Pt5Ta (C2/m), (100) facet, 12.6 Å thick by r2SCAN+SOC (remark: doubtful: it includes the strain energy of another functional's geometry) -> surface energy σ 2.10 J/m2
CoTa5 (Cmmm), (010) facet, 6.6 Å thick by DFT-HSE06 (remark: doubtful: it includes the strain energy of another functional's geometry) -> surface energy σ 2.84 J/m2
RuSr2H6 (Fm-3m), (110) facet, 10.6 Å thick by DFT-PBEsol -> surface energy σ 0.76 J/m2
Nb2B3 (Cmcm), (001) facet, 6.2 Å thick by DFT-PBEsol -> surface energy σ 3.47 J/m2
Co6Nb5Ta2 (R-3m), (10-11) facet, 8.4 Å thick by DFT-HSE06 (remark: doubtful: it includes the strain energy of another functional's geometry) -> surface energy σ 3.09 J/m2
ZnBeMgTe3 (P3m1), (11-20) facet, 8.5 Å thick by r2SCAN+D3(BJ) (remark: doubtful: it includes the strain energy of another functional's geometry) -> surface energy σ 0.41 J/m2
TlCNS (Pbcm), (010) facet, 16.7 Å thick by DFT-PBEsol -> surface energy σ 0.15 J/m2
In2ScN3 (P-3m1), (10-10) facet, 11.3 Å thick by r2SCAN+D3(BJ)-ATM -> surface energy σ 2.98 J/m2
GaSc3 (Pm-3m), (311) facet, 7.8 Å thick by MS-PBEl (remark: doubtful: it includes the strain energy of another functional's geometry) -> surface energy σ 1.30 J/m2
AlNiP (F-43m), (110) facet, 15.4 Å thick by DFT (LDA) (remark: doubtful: it includes the strain energy of another functional's geometry) -> surface energy σ 1.36 J/m2
Ba6PtNi (P-31c), (10-10) surface, 13.2 Å film by DFT-r2SCAN -> surface energy σ 0.40 J/m2
SrCaAg (I4mm), (100) surface, 3.8 Å film by SevenNet-0 (machine-learned potential) -> surface energy σ 0.43 J/m2
LaO2 (Immm), (100) facet, 11.1 Å thick by HSE12+SOC (remark: doubtful: it includes the strain energy of another functional's geometry) -> surface energy σ 1.20 J/m2
BiO2 (C2/c), (110) facet, 5.9 Å thick by DFT-PBEsol -> surface energy σ 0.97 J/m2
CoCsF3 (P63/mmc), (11-20) facet, 9.3 Å thick by SevenNet-0 (machine-learned potential) -> surface energy σ 0.22 J/m2
Cu5Rh (R32), (10-10) facet, 3.8 Å thick by DFT-HSE06 (remark: doubtful: it includes the strain energy of another functional's geometry) -> surface energy σ 1.67 J/m2